DFT results

Calculations on the Ti_Ca defect in Ca2MgCu4Si3 (No. 21) (1 in every 6 substituted) with HSE06 yield a density of states within about 0.4 eV of the Fermi energy of 0.340 states/eV per atom. With HSE06+D3(BJ), we obtain for VPt2Se4Te2 (C2/m) a density of states within about 0.4 eV of the Fermi energy of 0.217 states/eV per atom, an electron spin polarization in an energy window around EF of 8.44 % and a largest atomic spin magnetic moment of 1.879 μ_B. With LDA, we obtain for Ta3Mo (No. 129) a density of states within about 0.4 eV of the Fermi energy of 1.098 states/eV per atom. With r2SCAN+SOC, we obtain for Nb substituting for Ta (site 2 of 2) in TaWC (P-3m1) (6.25% Nb) a density of states within about 0.4 eV of the Fermi energy of 0.336 states/eV per atom.